DFT results

* CaCr2S4 [Imma]: r2SCAN meta-GGA mean atomic volume 19.5 A^3/atom